Computed values

α-cristobalite SiO2(101) with 4.9 single silanols per nm², C atom (in C8H26N4Zr; bonded to 3 H and N; one of 8 alike) of reacted Zr(NMe2)4 (turned into C8H26N4Zr (with H2 from the slab, on O)), coverage 0.61 per nm² / PBEsol ΔSCF on r2SCAN+rVV10 geometries (remark: not checked against measurements; other products may be lower) / core-level C 1s binding-energy shift (relative to C bonded to 3 H and N in gaseous Zr(NMe2)4, a mean over 8 such atoms): 0.44 eV
clean Cu(111) surface, C atom (in CH3; bonded to 3 H, and to 3 Cu of the surface) of reacted CdMe2 (split into CH3Cd (on Cu) and CH3 (on Cu)), θ = 1.14 nm⁻² / RPBE ΔSCF on r2SCAN+rVV10 geometries (remark: not checked against measurements; other products may be lower) / core-level C 1s binding-energy shift (relative to C bonded to 3 H and Cd in gaseous CdMe2, after adding the adsorbate-free surface's work function): -1.04 eV
monoclinic HfO2, C-Sc pair (C_{O}–Sc_{Hf}), charge +3, on the O site with 3 Hf at 2.04 to 2.14 Å, atom: C with 2 O at 1.33 to 1.36 Å, 2 Hf at 2.34 to 2.62 Å and 1 Sc at 2.39 Å, part of the defect / r2SCAN ΔSCF (remark: such values missed their lab check; less sure, as charge may have moved towards the hole) / core-level C 1s binding-energy shift (relative to interstitial C at charge +4): -3.14 eV / final-state (screening) part of the C 1s shift (relative to interstitial C at charge +4): -0.54 eV
clean C54-TiSi2(001) slab, C atom (bonded to 3 H and C, and to Ti of the surface) of intact adsorbed SiH3(NiPr2), θ = 0.64 nm⁻² / PBEsol ΔSCF on r2SCAN+rVV10 geometries (remark: not checked against measurements; the thin slab distorts; the surface is metastable, as it has a lower form; a bond of the surface opens) / core-level C 1s binding-energy shift (relative to C bonded to 3 H and C in gaseous SiH3(NiPr2), after adding the adsorbate-free surface's work function): -1.47 eV
structurally distorted (100)-oriented cubic TaN with a bare surface, C atom (bonded to H and 2 C, and to Ta of the surface; one of 2 alike) of intact adsorbed thiophene, θ = 0.65 nm⁻² / PBEsol ΔSCF on r2SCAN+rVV10 geometries (remark: not checked against measurements; the thin slab distorts; the surface is metastable, as it has a lower form; the slab is probably too thin, so it may be 0.4 eV off) / core-level C 1s binding-energy shift (relative to C bonded to H and 2 C in gaseous thiophene, after adding the adsorbate-free surface's work function): -2.21 eV
bare Cu2O(111), C atom (in C4H10Ga; bonded to 2 H, C and Ga; one of 2 alike) of reacted GaEt3 (split into C4H10Ga (on O) and C2H5CuO (with CuO from the slab, with no bond to the surface)), coverage 0.81 per nm² / PBEsol ΔSCF on r2SCAN+rVV10 geometries (remark: not checked against measurements; another termination may be more stable; the surface is metastable, as it has a lower form; includes a rearrangement of the slab; other products may be lower) / core-level C 1s binding-energy shift (relative to C bonded to 2 H, C and Ga in gaseous GaEt3): -0.71 eV
bare Re(0001), C atom (in C3H9Si; bonded to 3 H and Si, and to Re of the surface) of the adsorbed product of the step SiMe3(NMe2) → SiMe3* + NMe2*, coverage 0.95 per nm² / RPBE ΔSCF on r2SCAN+rVV10 geometries (remark: not checked against measurements; the product may have lower forms) / core-level C 1s binding-energy shift (relative to C bonded to 3 H and Si in gaseous SiMe3(NMe2), after adding the adsorbate-free surface's work function): -1.10 eV
clean W(110) surface, C atom (bonded to 3 H and C) of intact adsorbed BuNH2, θ = 0.88 nm⁻² / RPBE ΔSCF on r2SCAN+rVV10 geometries (remark: not checked against measurements; the hole is probably overscreened in this small cell) / core-level C 1s binding-energy shift (relative to C bonded to 3 H and C in gaseous BuNH2, after adding the adsorbate-free surface's work function): -0.94 eV
bare (0001)-oriented β-Si3N4 surface, C atom (bonded to 3 H and Pt; C-Pt 1.99 Å) of intact adsorbed Pt(MeCp)Me3, θ = 0.67 nm⁻² / HSE06 ΔSCF on r2SCAN+rVV10 geometries (remark: not checked against measurements; the surface is metastable, as it has a lower form; partly dissociated, with a bond stretched by over 18%; at best metastable, as a reacted form is lower) / core-level C 1s binding-energy shift (relative to C bonded to 3 H and Pt in gaseous Pt(MeCp)Me3): 1.71 eV
Si(100)-(2×1), with one OH and one H on each dimer, and every OH on the same side of the row, C atom (in a molecule with no bond to the surface; bonded to 3 C) of intact adsorbed benzaldehyde, coverage 0.85 per nm² / r2SCAN ΔSCF on r2SCAN+rVV10 geometries (remark: not checked against measurements; the surface is metastable, as it has a lower form; at best metastable, as a reacted form is lower; less sure, as electrons probably drifted into a level that the hole pulls down) / core-level C 1s binding-energy shift (relative to C bonded to 3 C in gaseous benzaldehyde): -0.55 eV / final-state (screening) part of the C 1s shift (relative to C bonded to 3 C in gaseous benzaldehyde): -1.16 eV
amorphous Al2O3 with 7.2 OH groups/nm², C atom (in C16H41HfN4; bonded to 3 H and C; one of 8 alike) of reacted Hf(NEt2)4 (turned into C16H41HfN4 (with H from the slab, on O)), θ = 0.45 nm⁻² / HSE06 ΔSCF on r2SCAN+rVV10 geometries (remark: not checked against measurements; one small patch, and a learned potential made the glass; the surface is metastable, as it has a lower form; other products may be lower) / core-level C 1s binding-energy shift (relative to C bonded to 3 H and C in gaseous Hf(NEt2)4): -0.13 eV
p(2×2)-O/Ir(111) (0.25 ML, fcc hollow), C atom (bonded to 3 H and N; one of 8 alike) of intact adsorbed Ti(NMe2)4, θ = 0.98 nm⁻² / PBEsol ΔSCF on r2SCAN+rVV10 geometries (remark: not checked against measurements; partly dissociated, with a bond stretched by over 18%) / core-level C 1s binding-energy shift (relative to C bonded to 3 H and N in gaseous Ti(NMe2)4, a mean over 8 such atoms, after adding the adsorbate-free surface's work function): -0.52 eV
TiN(111), with a full layer of NH in the places of the next N, C atom (bonded to 2 H, C and Al; one of 3 alike) of intact adsorbed AlEt3, coverage 1.08 per nm² / r2SCAN ΔSCF on r2SCAN+rVV10 geometries (remark: not checked against measurements; an idealized termination; the hole is probably overscreened in this small cell) / core-level C 1s binding-energy shift (relative to C bonded to 2 H, C and Al in gaseous AlEt3, after adding the adsorbate-free surface's work function): -3.16 eV / final-state (screening) part of the C 1s shift (relative to C bonded to 2 H, C and Al in gaseous AlEt3, after adding the adsorbate-free surface's work function): -1.46 eV
clean Rh(111) surface, C atom (bonded to 3 C, and to Rh of the surface) of intact adsorbed Pt(MeCp)Me3, θ = 1.01 nm⁻² / r2SCAN ΔSCF on r2SCAN+rVV10 geometries (remark: not checked against measurements; partly dissociated, with a bond stretched by over 18%) / core-level C 1s binding-energy shift (relative to C bonded to 3 C and Pt in gaseous Pt(MeCp)Me3, after adding the adsorbate-free surface's work function): -1.82 eV / initial-state part of the C 1s shift (relative to C bonded to 3 C and Pt in gaseous Pt(MeCp)Me3, after adding the adsorbate-free surface's work function): 0.77 eV / final-state (screening) part of the C 1s shift (relative to C bonded to 3 C and Pt in gaseous Pt(MeCp)Me3, after adding the adsorbate-free surface's work function): -2.59 eV
Ge(100)-2×1 surface saturated with H–Ge–Ge–OH dimers, all oriented the same way within a row, C atom (in C6H18HfN3; bonded to 3 H and N; one of 6 alike) of the adsorbed product of the step O-H* + Hf(NMe2)4 → O-Hf(NMe2)3* + HNMe2, θ = 0.78 nm⁻² / HSE06 ΔSCF on r2SCAN+rVV10 geometries (remark: not checked against measurements; the product may have lower forms) / core-level C 1s binding-energy shift (relative to C bonded to 3 H and N in gaseous Hf(NMe2)4, a mean over 8 such atoms): -0.65 eV
hexagonal La2O3(0001) hydroxylated to 10.0 OH groups/nm², C atom (in C4H13N2OTi; bonded to 3 H and N; one of 4 alike) of the adsorbed product of the step O-Ti(NMe2)3* + H2O → O-Ti(NMe2)2(OH)* + HNMe2 (earlier: Ti(NMe2)4 binds at O-H and loses NMe2 as HNMe2), θ = 0.83 nm⁻² / HSE06 ΔSCF on r2SCAN+rVV10 geometries (remark: not checked against measurements; one of several forms of this termination; the surface is metastable, as it has a lower form; the product may have lower forms; a little less sure, as it converged slowly) / core-level C 1s binding-energy shift (relative to C bonded to 3 H and N in gaseous Ti(NMe2)4, a mean over 8 such atoms): -1.40 eV
Ru(0001) with one hcp-bound O atom per four top-layer Ru atoms (2×2 periodicity), C atom (bonded to 3 H and C; one of 2 alike) of intact adsorbed HNEt2, θ = 0.99 nm⁻² / RPBE ΔSCF on r2SCAN+rVV10 geometries (remark: not checked against measurements; the hole is probably overscreened in this small cell) / core-level C 1s binding-energy shift (relative to C bonded to 3 H and C in gaseous HNEt2, after adding the adsorbate-free surface's work function): -0.80 eV
zinc-blende AlAs, C-Si pair (C_{As}–Si_{Al}), charge 0, atom: C with 1 Si at 1.90 Å and 3 Al at 2.08 Å, part of the defect / HSE06 ΔSCF on r2SCAN geometries (remark: such values missed their lab check; one k-point can split like atoms by about 0.3 eV) / core-level C 1s binding-energy shift (relative to C on As's site at charge -1): 0.99 eV
Mo(110) with one threefold-site O atom per two top-layer Mo atoms (2×1 periodicity), C atom (in C5H7O2; bonded to 3 H and C; one of 2 alike) of reacted acetylacetone (enol) (split into C5H7O2 (on Mo) and H (on Mo)), θ = 0.89 nm⁻² / r2SCAN ΔSCF on r2SCAN+rVV10 geometries (remark: not checked against measurements; other products may be lower) / core-level C 1s binding-energy shift (relative to C bonded to 3 H and C in gaseous Hacac, a mean over 2 such atoms, after adding the adsorbate-free surface's work function): -0.73 eV / initial-state part of the C 1s shift (relative to C bonded to 3 H and C in gaseous Hacac, a mean over 2 such atoms, after adding the adsorbate-free surface's work function): 1.38 eV / final-state (screening) part of the C 1s shift (relative to C bonded to 3 H and C in gaseous Hacac, a mean over 2 such atoms, after adding the adsorbate-free surface's work function): -2.11 eV
pristine (101) facet of anatase TiO2, C atom (bonded to O and Co; one of 2 alike) of intact adsorbed CoCp(CO)2, θ = 0.86 nm⁻² / PBEsol ΔSCF on r2SCAN+rVV10 geometries (remark: not checked against measurements; less sure, as electrons probably drifted into a level that the hole pulls down) / core-level C 1s binding-energy shift (relative to C bonded to O and Co in gaseous CoCp(CO)2): -0.19 eV
surface-hydroxylated m-ZrO2(-111) (4.5 OH_br/nm²), C atom (in C2H7NOZr; bonded to 3 H and N; one of 2 alike) of the adsorbed product of the step (O)2Zr(NMe2)2* + H2O → (O)2Zr(NMe2)(OH)* + HNMe2 (earlier: Zr(NMe2)4 binds at O-H and loses NMe2 as HNMe2, then the grafted group loses NMe2 as HNMe2 to another O-H), θ = 0.75 nm⁻² / PBEsol ΔSCF on r2SCAN+rVV10 geometries (remark: not checked against measurements; the product may have lower forms) / core-level C 1s binding-energy shift (relative to C bonded to 3 H and N in gaseous Zr(NMe2)4, a mean over 8 such atoms): -1.18 eV
SiO2 on the polar faces of 4H-SiC, C atom (bonded to 1 C at 1.69 Å and 3 Si at 1.91 to 1.96 Å; bonded to the added C; 6.4 Å into the 4H-SiC from the interface at the Si face (0001) of 4H-SiC) at C on Si's site (charge 0; 5.8 Å into the 4H-SiC from the interface at the Si face (0001) of 4H-SiC) in a stack / PBEsol ΔSCF on HSE06 geometries (remark: atoms' shifts narrowly missed their lab check; one small model of the interface) / core-level C 1s binding-energy shift (relative to the same atom without the defect): 0.61 eV / initial-state part of the C 1s shift (relative to the same atom without the defect): 0.74 eV / final-state (screening) part of the C 1s shift (relative to the same atom without the defect): -0.13 eV
bare Ta(110), C atom (in C14H17Ru; bonded to H, 2 C and Ru, and to Ta of the surface) of reacted Ru(EtCp)2 (split into C14H17Ru (on Ta) and H (on Ta)), coverage 0.81 per nm² / r2SCAN ΔSCF on r2SCAN+rVV10 geometries (remark: not checked against measurements; other products may be lower) / core-level C 1s binding-energy shift (relative to C bonded to H, 2 C and Ru in gaseous Ru(EtCp)2, the lower in binding energy of 2 such, after adding the adsorbate-free surface's work function): -0.19 eV / initial-state part of the C 1s shift (relative to C bonded to H, 2 C and Ru in gaseous Ru(EtCp)2, the lower in binding energy of 2 such, after adding the adsorbate-free surface's work function): 2.16 eV / final-state (screening) part of the C 1s shift (relative to C bonded to H, 2 C and Ru in gaseous Ru(EtCp)2, the lower in binding energy of 2 such, after adding the adsorbate-free surface's work function): -2.35 eV
bare MgO(100), C atom (in C4F5; bonded to C and F, and to O of the surface) of reacted hexafluorobutadiene (split into C4F5 (on Mg and O) and F (on Mg)), coverage 0.71 per nm² / PBEsol ΔSCF on r2SCAN+rVV10 geometries (remark: not checked against measurements; other products may be lower) / core-level C 1s binding-energy shift (relative to C bonded to 2 F and C in gaseous C4F6): -3.01 eV
hydroxylated bixbyite In2O3(111), with 3.4 bridging OH per nm², C atom (in C9H17N2Zr; bonded to 3 H and N; 0.9 Å above the adsorbate-free surface's top heavy atom) of the adsorbed product of the step O-H* + ZrCp(NMe2)3 → O-Zr(C5H5)(NMe2)2* + HNMe2, coverage 0.56 per nm² / HSE06 ΔSCF on r2SCAN+rVV10 geometries (remark: not checked against measurements; the product may have lower forms) / core-level C 1s binding-energy shift (relative to C bonded to 3 H and N in gaseous ZrCp(NMe2)3): -0.42 eV
chlorine-passivated Si0.5Ge0.5(100)-2×1 surface (one Cl on each dimer atom), C atom (in C5H5Mg; bonded to H, 2 C and Mg; one of 5 alike) of reacted MgCp2 (turned into C10H10ClMg (with Cl from the slab, on Cl and Si)), θ = 0.82 nm⁻² / HSE06 ΔSCF on r2SCAN+rVV10 geometries (remark: not checked against measurements; one random arrangement of the alloy; other products may be lower) / core-level C 1s binding-energy shift (relative to C bonded to H, 2 C and Mg in gaseous MgCp2): -0.60 eV
4H-SiC (#186), Al-F pair (Al_{Si}–F_{C}), 4H polytype, charge +2, on the C site with 4 Si at 1.89 Å and the Si site with 4 C at 1.89 to 1.90 Å, atom: C with 3 Si at 1.85 to 1.88 Å and 1 Al at 1.93 Å, 1.9 Å from the defect / HSE06 ΔSCF on r2SCAN geometries (remark: such values missed their lab check) / core-level C 1s binding-energy shift (relative to the same site in the perfect crystal): 0.22 eV / core-level C 1s binding-energy shift (relative to the mean over C's sites in the perfect crystal): 0.24 eV
bare Al(111), C atom (in CO; bonded to O, and to 3 Al of the surface) of the adsorbed product of the step Co(C5H5)(CO)* → Co(C5H5)* + CO* (earlier: CoCp(CO)2 dissociates at its bond to CO), coverage 0.91 per nm² / r2SCAN ΔSCF on r2SCAN+rVV10 geometries (remark: not checked against measurements; the product may have lower forms) / core-level C 1s binding-energy shift (relative to C bonded to O and Co in gaseous CoCp(CO)2, after adding the adsorbate-free surface's work function): -4.27 eV / initial-state part of the C 1s shift (relative to C bonded to O and Co in gaseous CoCp(CO)2, after adding the adsorbate-free surface's work function): -0.58 eV / final-state (screening) part of the C 1s shift (relative to C bonded to O and Co in gaseous CoCp(CO)2, after adding the adsorbate-free surface's work function): -3.69 eV
amorphous Si2N2O with 1.7 NH2, 3.4 OH and 3.4 NH per nm², C atom (bonded to 3 H and C) of intact adsorbed butanal, coverage 0.85 per nm² / PBEsol ΔSCF on r2SCAN+rVV10 geometries (remark: not checked against measurements; one small patch, and a learned potential made the glass; the surface is metastable, as it has a lower form) / core-level C 1s binding-energy shift (relative to C bonded to 3 H and C in gaseous butanal): -0.92 eV